PBEsol ΔSCF on r2SCAN+rVV10 geometries run on clean (001) face of TiSi2 in the C54 structure, surface Ti atom (bonded to 8 Si, and to Br and Ti of the adsorbate; level with the adsorbate-free surface's top heavy atom; one of 2 alike) beside intact adsorbed TiBr4, coverage 0.64 per nm² (remark: its lab check passed, but had no case like this; the thin slab distorts; the surface is metastable, as it has a lower form; partly dissociated, with a bond stretched by over 18%; its calibration, in a metal, may not carry over) finished: core-level Ti 2p3/2 binding energy (from the Fermi level, calibrated to one measured line) = 453.91 eV
r2SCAN ΔSCF on r2SCAN+rVV10 geometries run on TiO2(101) (anatase, clean surface), surface Ti atom (bonded to 5 O, and to Cl of the adsorbate; 0.6 Å below the adsorbate-free surface's top heavy atom) beside reacted SiCl4 (split into Cl3Si (on O and Ti) and Cl (on Ti)), coverage 0.86 per nm² (remark: its lab check passed, but had no case like this; its calibration, in a metal, may not carry over; other products may be lower; less sure for a transition metal in a compound) finished: core-level Ti 2p3/2 binding energy (from the vacuum level of the adsorbate-free surface, calibrated to one measured line) = 463.57 eV
r2SCAN ΔSCF on r2SCAN+rVV10 geometries run on bare Ti(0001) surface, surface Ti atom (bonded to H and 9 Ti; 0.1 Å below the adsorbate-free surface's top heavy atom; one of 2 alike) beside reacted SiMe3(NMe2) (split into C5H14NSi (on Ti) and H (on Ti)), coverage 0.84 per nm² (remark: its lab check passed, but had no case like this; other products may be lower) finished: core-level Ti 2p3/2 binding energy (from the Fermi level, calibrated to one measured line) = 453.65 eV, core-level Ti 2p3/2 binding-energy shift (relative to the substrate's own line) = -0.08 eV, initial-state part of the Ti 2p3/2 shift (relative to the substrate's own line) = 0.06 eV, final-state (screening) part of the Ti 2p3/2 shift (relative to the substrate's own line) = -0.14 eV